SevenNet-l3i5 (machine-learned potential) run on SrHfP2 (R-3m), at 1.5 GPa finished: frequency of the lowest Γ-point optical mode (negative values denote imaginary frequencies) = 82.81 cm-1
DFT-LDA run on ordered AlTe0.5Se0.5 (R3m, No. 160) finished: frequency of the lowest Γ-point optical mode (negative values denote imaginary frequencies) = 54.50 cm-1
PBEsol+D3(BJ) run on corundum-type diindium trioxide, +2% equibiaxial strain in (0001) finished: frequency of the lowest Γ-point optical mode (negative values denote imaginary frequencies) = 120.5 cm-1
DFT (PBEsol) run on RuNiAl2 (P4/mmm, No. 123), +3% equibiaxial strain in (001) finished: frequency of the lowest Γ-point optical mode (negative values denote imaginary frequencies) = 149.1 cm-1
MACE-MPA-0 (machine-learned potential) run on RuCoSnAl (P4mm, No. 99) finished: frequency of the lowest Γ-point optical mode (negative values denote imaginary frequencies) = 130.9 cm-1
PET-OMAD-S (machine-learned potential) run on Sc3AlN4 (Cmmm) finished: frequency of the lowest Γ-point optical mode (negative values denote imaginary frequencies) = 180.4 cm-1
rev-vdW-DF2 run on CdI2-type hafnium(IV) selenide finished: frequency of the lowest Γ-point optical mode (negative values denote imaginary frequencies) = 94.98 cm-1
MACE-MPA-0+D3(BJ) (machine-learned potential) run on MgLu2O4 (I4/mmm, No. 139), at 6 GPa finished: frequency of the lowest Γ-point optical mode (negative values denote imaginary frequencies) = -98.89 cm-1
PET-OMAD-S (machine-learned potential) run on cubic SrTiO3 (Pm-3m), +1.6% biaxial strain in the (110) plane finished: frequency of the lowest Γ-point optical mode (negative values denote imaginary frequencies) = -159.7 cm-1
r2SCAN meta-GGA run on ordered PbTe0.5S0.5 (R-3m, No. 166), +3% equibiaxial strain in (0001) finished: frequency of the lowest Γ-point optical mode (negative values denote imaginary frequencies) = -53.19 cm-1
PET-MAD-S 1.6 (machine-learned potential) run on ordered Ta0.25Nb0.75C (Pmm2, No. 25) finished: frequency of the lowest Γ-point optical mode (negative values denote imaginary frequencies) = 102.4 cm-1
MACE-MPA-0+D3(BJ) (machine-learned potential) run on Ag2ScAlO4 (P-6m2, No. 187) finished: frequency of the lowest Γ-point optical mode (negative values denote imaginary frequencies) = 28.18 cm-1
DFT (PBEsol) run on Li2NiH4 (I4/mmm, No. 139) finished: frequency of the lowest Γ-point optical mode (negative values denote imaginary frequencies) = 250.0 cm-1
DFT-LDA run on ZrS2, sheet finished: frequency of the lowest Γ-point optical mode (negative values denote imaginary frequencies) = 159.4 cm-1
DFT-LDA run on rock-salt ScAs (Fm-3m), +2% biaxial strain in the (001) plane finished: frequency of the lowest Γ-point optical mode (negative values denote imaginary frequencies) = 229.0 cm-1
PET-OMAD-S (machine-learned potential) run on SnSi3 (P3m1), -0.8% uniaxial strain along [11-20] finished: frequency of the lowest Γ-point optical mode (negative values denote imaginary frequencies) = 61.20 cm-1